DFT results

formula	case	method	remark	result
a-HfO2 slab with 6.7 surface OH per nm²	trichloro(cyclopentadienyl)hafnium adsorbed on a full inhibitor layer of acetylacetone (enol) (bound by Hacac + OH* → C5H7O2* + H2O; 3.3 per nm²), lateral cell area: 1.19 nm²	transition-state theory on r2SCAN+rVV10	not checked against measurements; one patch of a glass that a learned potential made; with estimated vibrations	log10 of the molecular desorption rate constant in s⁻¹ at 150 °C 12.2
TiN(111), with a full layer of O in the places of the next N, and H on one O in three	bis(ethylcyclopentadienyl)ruthenium adsorbed on a full inhibitor layer of 3-hexyne (bound by hexyne + H* → C6H11*; 3.1 per nm²), 1.62 nm² cell	transition-state theory on optB88-vdW//r2SCAN+rVV10	not checked against measurements; with estimated vibrations	log10 of the molecular desorption rate constant in s⁻¹ at 150 °C 9.8; log10 of the molecular desorption rate constant in s⁻¹ at 250 °C 11.4; log10 of the molecular desorption rate constant in s⁻¹ at 350 °C 12.5
bare (0001) face of ruthenium	tris(tert-butoxy)(hydroxy)silane adsorbed on a full inhibitor layer of butanethiol (bound by BuSH → C4H9S* + ½ H2; 5.7 per nm²), lateral cell area: 1.57 nm²	transition-state theory on r2SCAN+rVV10	not checked against measurements; with estimated vibrations	log10 of the molecular desorption rate constant in s⁻¹ at 150 °C 12.1
bare (111) face of copper	Co(CO)3(NO) adsorbed on a full inhibitor layer of butanethiol (bound by BuSH → C4H9S* + ½ H2; 6.1 per nm²), less one molecule per cell,, lateral cell area: 1.48 nm²	transition-state theory on optB88-vdW//r2SCAN+rVV10	not checked against measurements; with estimated vibrations	log10 of the molecular desorption rate constant in s⁻¹ at 150 °C 10.4; log10 of the molecular desorption rate constant in s⁻¹ at 250 °C 11.6; log10 of the molecular desorption rate constant in s⁻¹ at 350 °C 12.4
amorphous SiO2 with 4.1 OH per nm²	(tert-butylimido)tris(dimethylamido)tantalum adsorbed on a full inhibitor layer of (dimethylamino)trimethylsilane (bound by SiMe3(NMe2) + H* → SiC3H9* + C2H7N; 2.8 per nm²), less one molecule per cell,, 1.45 nm² cell	transition-state theory on HSE06-D3(BJ)//r2SCAN+rVV10	not checked against measurements; one patch of a glass that a learned potential made; the slab has a lower form; with estimated vibrations	log10 of the molecular desorption rate constant in s⁻¹ at 150 °C 10.5; log10 of the molecular desorption rate constant in s⁻¹ at 250 °C 12.3